{"formula": "adsorbed Ru monomer on compressively strained Cu(100) (3%, biaxial)", "xc": "transition-state theory on PBEsol with r2SCAN+rVV10's prefactor", "remark": "not checked against measurements; the prefactor is assumed, and may be tenfold off", "adatom-surface atom exchange rate per path at 25 °C [s⁻¹]": 0.026, "adatom-surface atom exchange rate per path at 100 °C [s⁻¹]": 18, "adatom-surface atom exchange rate per path at 250 °C [s⁻¹]": 32000, "adatom-surface atom exchange rate per path at 400 °C [s⁻¹]": 2e+06}